r²SCAN on r²SCAN+rVV10 geometries predicts that a freestanding (001)-oriented HfO2 thin film 6 cation layers thick, cut from the ferroelectric orthorhombic Pca2_1 phase (polar axis along c, 1×2 supercell (52 Å²) with 2 OH⁻ adsorbed on the positive surface and 2 H⁺ on the negative surface, 1 Be substituting for Hf and 1 oxygen vacancy, dopants in the outermost cation layer of the positive polar surface) (remark: not checked against measurements; includes a lasting rearrangement of the host) has a solution energy (taking up wurtzite BeO and giving off monoclinic HfO2) of 0.792 eV per Be.